Co<sub>2</sub>BeRb<sub>2</sub>Se<sub>4</sub> (P4<sub>2</sub>/nnm) by DFT (r2SCAN) → formation enthalpy -0.84 eV atom⁻¹
Zn<sub>4</sub>Lu<sub>3</sub> (I4/mmm) by DFT (r2SCAN) → bulk elastic modulus 74 GPa